DFT results

formula	symmetry	method	result
CuMg5Ni2O8	P4/mmm	r2SCAN+U	shear modulus 107 GPa; Young's modulus 268 GPa; Poisson ratio 0.25; density 4.84 g/cm³; hydrostatic bulk modulus 180 GPa; universal anisotropy index 0.27
BaPbOsO6	P312	DFT (r2SCAN)	nearest neighbours (Os–O) 1.87 Å; nearest neighbours (Pb–O) 2.34 Å; nearest neighbours (Ba–O) 2.69 Å
ScMoO2	C2/c	r2SCAN+U	electrons per atom (filled shells, Sc 3d) 1.2; band centre from the valence band top (filled shells, Sc 3d) -4.43 eV; electrons per atom (filled shells, Mo 4d) 4.7; band centre from the valence band top (filled shells, Mo 4d) -2.17 eV; electrons per atom (filled shells, O 2p) 5.0; band centre from the valence band top (filled shells, O 2p) -4.06 eV
Na2CaZrSe4	P2/m	r2SCAN+rVV10	mean electron effective mass 0.61 electron masses
Ti2BiN	P63/mmc	DFT (r2SCAN)	wavelength (dip in reflectance) 520 nm; reflectance (dip in reflectance) 50 %
NiMoO(PO4)2	Pnma	r2SCAN+U	mean Bader charge (Ni) 1.44 e; mean Bader charge (Mo) 2.96 e; mean Bader charge (P) 3.88 e; mean Bader charge (O) -1.35 e
MgRhCuAg	F-43m	DFT (r2SCAN)	interband ε2 (0.5 eV) 34; interband ε2 (0.75 eV) 31; interband ε2 (1 eV) 30; interband ε2 (1.25 eV) 26; interband ε2 (1.5 eV) 25; interband ε2 (2 eV) 15
V(NH3)3F3	P21/c	r2SCAN+U+rVV10	volume 8.2 Å³ per atom